Within hybrid DFT (HSE06), Zr on Al's site next to a vacancy of Al in wurtzite AlN (space group P63mc) (charge +1, spin 3/2, about Cs symmetry, nucleus: N with 3 Al at 1.89 to 1.94 Å and 1 Zr at 2.93 Å, 3.55 Å from the atom with the most spin) (remark: the ground state is unsure) is found to have a smallest-magnitude principal value of the ¹⁴N hyperfine tensor of -2.59 MHz, a ¹⁴N principal hyperfine coupling constant (middle by magnitude) of -2.64 MHz, an A(¹⁴N) principal value (largest in magnitude) of 34.0 MHz and a core polarisation term of the ¹⁴N isotropic HFCC of -12.2 MHz.